DFT results

HSE06 hybrid DFT predicts that Mg-site Hg (Hg_Mg) in MgLa₂Cu₄Si₃ in #115 (1-in-4 replacement) has a substitution energy of 0.28 eV.
DFT-LDA gives P-site Co (Co_P) in wurtzite-derived Mg₂PN₃ (1-in-6 replacement) (remark: doubtful: it includes the strain energy of another functional's geometry) a substitution energy of 5.11 eV.
r2SCAN+D3(BJ)+SOC predicts that Nb-site Zr (Zr_Nb) (site 1 of 2) in niobium trisulfide-I (1-in-8 replacement) (remark: doubtful: it includes the strain energy of another functional's geometry) has a substitution energy of -1.46 eV.
r2SCAN meta-GGA predicts that Zn substituting for Mg in MgScCo4B4 in P4/mmm (1 in 4) has a substitution energy of 0.81 eV.
HSE06 hybrid DFT gives Te-site As (As_Te) in Fr₂ZnTe₂ in #15 (1-in-12 replacement) a substitution energy of 2.00 eV.
HSE06 hybrid DFT predicts that Se-site Br (Br_Se) (next to 1 In and 2 Sb) in Ba₂InSbSe₅ in #4 (1-in-20 replacement) (remark: doubtful: it includes the strain energy of another functional's geometry) has a substitution energy of 0.10 eV.
DFT-LDA gives S-site Cl (Cl_S) in Li₄SSe in #123 (1-in-4 replacement) (remark: doubtful: it includes the strain energy of another functional's geometry) a substitution energy of 1.28 eV.
r2SCAN+D4 predicts that Be-site As (As_Be) in beta-beryllium oxide (1-in-16 replacement) (remark: doubtful: it includes the strain energy of another functional's geometry) has a substitution energy of 9.50 eV.
MACE-MPA-0 (machine-learned potential) gives Ti-site Nb (Nb_Ti) in Ti₄Ir₇Si₆ in #229 (1-in-8 replacement) a substitution energy of 1.00 eV.
DFT-LDA predicts that Sn-site Mo (Mo_Sn) in Au₅Sn in #155 (1-in-4 replacement) (remark: doubtful: it includes the strain energy of another functional's geometry) has a substitution energy of 1.79 eV.
DFT (PBEsol) predicts that Pb substituting for In in HfPdIn in P31m (1 in 9) has a substitution energy of 0.66 eV.
DFT-LDA predicts that In-site Cd (Cd_In) (site 2 of 3) in Ag₂In₅ in #139 (1-in-25 replacement) (remark: doubtful: it includes the strain energy of another functional's geometry) has a substitution energy of 0.01 eV.